Computed values

initially bare Cu(111), then modified (added H: 4.6 per nm²), recoil ejection of CuH from the surface, kick along the outward normal to the group CuH as a whole with ligands that it shared with its neighbours, which has 9 Cu-Cu, 1 Cu-H and 2 H-Cu bonds to the surface and whose Cu lies 0.91 Å below the highest atom, 0.66 nm² cell at 0 K, one trajectory after a recoil of 5.276 eV; r2SCAN molecular dynamics; force pulling the CuH back (at 136.3 fs): 0.99 eV/Å